Task: estimate the HSE06 result for K2PtSi2 in P-3m1, no. 164 (remark: doubtful: the step to a band edge, which was taken from another method's bands, may not hold here).
Answer: calculated E_gap 0.2 eV

Task: estimate the HSE06 result for CsHClF in Ima2, no. 46.
Answer: calculated E_gap 6.6 eV

Q: What does PBE give for a (100) slab of calcium diazenide (CaN2) in I4/mmm, no. 139 (film thickness 7.2 Å)?
A: The average DOS within approximately ±0.2 eV of the Fermi level is 0.485 states/eV per atom.

Q: What does LDA give for the (001) surface of Co4Cu in Immm (18.2 Å film)?
A: The E_vac − EF is 4.9 eV.

Task: estimate the PBE result for a sheet of molybdenum sulfide selenide (MoSeS) (remark: doubtful: the cell and its end members may not have kept one structure).
Answer: ΔE_mix vs. isostructural 2D MoSe2 and 2D MoS2 -1.402 meV per atom

Q: What does PBE give for the (001) surface of Mo2CoS4 in C2/m (16.1 Å film)?
A: The E_vac − EF is 5.0 eV.

Q: What does SCAN give for a sheet of ordered BiSbS1.5TeSe0.5 in Cm, no. 8 (2-layer stack) (remark: doubtful)?
A: The CBM depth below vacuum is 4.5 eV.

Q: What does PBE give for a (001) slab of HfTi2N3 in Immm, no. 71 (film thickness 13.9 Å)?
A: The surface energy is 2.6 J/m^2.

Task: estimate the PET-MAD-S 1.6 (machine-learned potential) result for Si7C in P-43m, no. 215.
Answer: atomic volume 17 Å³ per atom

Task: estimate the PBE result for Ga2AsBi in P3m1 (remark: doubtful).
Answer: polycrystalline shear modulus in the Voigt-Reuss-Hill approximation 20.35 GPa, Young's modulus (Voigt–Reuss–Hill average) 53.09 GPa, second-order elastic constant C11 70.70 GPa, second-order elastic constant C12 41.72 GPa, second-order elastic constant C13 20.22 GPa and second-order elastic constant C33 101.9 GPa

Q: What does PBEsol give for Na2SrCdSb2 in Pmc21, no. 26?
A: The polycrystalline shear modulus in the Voigt-Reuss-Hill approximation is 15.46 GPa, the Young's modulus (Voigt–Reuss–Hill average) is 39.85 GPa, the Poisson's ratio (Voigt–Reuss–Hill average) is 0.289, the vL (polycrystal) is 3.324 km s⁻¹, the aggregate shear-wave velocity VS is 1.811 km s⁻¹ and the θD from the mean sound velocity is 196.3 K.

Task: estimate the PBE result for a (11-20) slab of ordered Cd0.5Zn0.5Se0.5Te0.5 in P3m1, no. 156 (film thickness 8.7 Å).
Answer: CBM depth below vacuum 4.0 eV